{"formula": "bare copper(111)", "case": "(cyclopentadienyl)tris(dimethylamido)hafnium adsorbed on a full inhibitor layer of acetylacetone (enol) (bound by Hacac → C5H7O2* + ½ H2; 2.7 per nm²), supercell area of 1.48 nm²", "xc": "r2SCAN+rVV10", "remark": "the inhibitors move aside, over an unknown barrier", "closest H···Cu contact, H of the molecule to Cu of the surface [Å]": 2.67, "precursor Hf height above the top non-hydrogen atom of the undisturbed layer [Å]": 2.7, "total Bader charge of the adsorbed molecule [e]": -0.01}
{"formula": "Cu2O(100) with 5.6 bridging OH per nm² (a model of copper's native oxide)", "case": "bis(ethylcyclopentadienyl)ruthenium adsorbed on a full inhibitor layer of bis(dimethylamino)dimethylsilane (bound by SiMe2(NMe2)2 + H* → SiC4H12N* + C2H7N; 1.4 per nm²), less one molecule per cell,, 1.43 nm² cell", "xc": "r2SCAN+rVV10", "closest H···Cu contact, H of the molecule to Cu of the surface [Å]": 2.45, "precursor Ru height above the top non-hydrogen atom of the undisturbed layer [Å]": 0.1, "total Bader charge of the adsorbed molecule [e]": -0.01}